DFT results

AuMg2Ba, (001)-oriented slab, thickness t ≈ 13 Å (ordered-cell indices), In substitution at the outermost Mg sites | SG4 | work function 3.51 eV
Y6AsSe5 in C2/m, (010) facet, 6.0 Å thin film | GAM | work function 2.91 eV
Mo4V in C2/m, (100) facet, 12.6 Å thin film | HSE06 | work function 4.07 eV
SnAu2Mg in Fm-3m, (110) facet, 4.8 Å thin film | HSE06 | work function 4.11 eV
Sr4Ba3 in I4/mmm, (101) facet, 14.2 Å thin film | HSE06 | work function 2.46 eV
Sc6NiGa5 in Cmmm, (010) surface, 13.9 Å film | GGA-PBEsol (remark: doubtful: the result may have an error that comes from the set-up or the analysis) | work function 3.85 eV
Cu2RhSc3, (10-10)-oriented slab, slab thickness ca. 8 Å, Miller indices {211} referred to the underlying cubic lattice | r²SCAN-L | work function 3.39 eV
Ga2Au2Y in P4/nmm, (100) facet, 8.5 Å thin film | MS1 (remark: doubtful: the cells may differ in a second way, such as a distortion that only some of them made, so their differences needn't come from the stated change) | work function 4.01 eV
Mo2VTiN4 in P-6m2, (11-20) facet, 5.6 Å thin film | r²SCAN | work function 3.68 eV
Ni4Pt4Fe in I4/mmm, (110) facet, 11.1 Å thin film | LDA | work function 5.67 eV
CrTi2Zr2N5 in I4mm, (110) facet, 6.6 Å thin film | GGA-PBEsol (remark: not the ground state) | work function 2.82 eV
Fe4MnV5 in P4/mmm, (110) facet, 8.0 Å thin film | r²SCAN (remark: doubtful) | work function 4.54 eV
InAu2Ni, (100)-oriented slab, ~8 Å thick ({110} of the parent tetragonal lattice), outermost In replaced by Sn | GGA-PBEsol | work function 4.77 eV
HfAuCuIn in F-43m, (110) surface, 9.2 Å film | optB88-vdW | work function 4.79 eV
VWS4 in Pmma, atomically thin sheet, layer count 2 | optB88-vdW | work function 6.15 eV
AgZr2Sc6, (10-10)-oriented slab, thickness t ≈ 15 Å (ordered-cell indices), Y substitution at the outermost Sc sites | HSEsol | work function 3.56 eV
Al5Cu4Rh in P4/m, (110) facet, 9.3 Å thin film | r²SCAN+rVV10 | work function 4.33 eV
Zr2HfC3 in I4/mmm, (001) facet, 13.9 Å thin film | MS-PBEl | work function 3.75 eV
GaAgPd2 in P4/mmm, (110) facet, 4.1 Å thin film | LDA | work function 4.64 eV
Ni4Pd in I4/mmm, (110) facet, 9.0 Å thin film | HISS | work function 4.49 eV
WTaS3Se in Cm, atomically thin sheet, layer count 2 | r²SCAN+D3(BJ) (remark: doubtful) | work function 5.99 eV
Sn4AuNi in P2_1/c, (010) facet, 12.7 Å thin film | r²SCAN | work function 4.45 eV
Al5NbTi2 in I4/mmm, (100) facet, 5.9 Å thin film | r²SCAN | work function 4.34 eV
Ga5Ru6Ta in Cmmm, (010) facet, 12.8 Å thin film | r²SCAN | work function 4.69 eV